compound & space group & functional & result \\
\hline
Cs4BiSb3N4 & Cm & r²SCAN & average nearest-neighbor distance around Bi (CN = 3) 3.088 angstrom; average nearest-neighbor distance around Sb (CN = 3) 3.031 angstrom \\
In4Bi3SbS4 & P1 & r²SCAN+D3(BJ) & average nearest-neighbor distance around Bi (CN = 3) 2.949 angstrom \\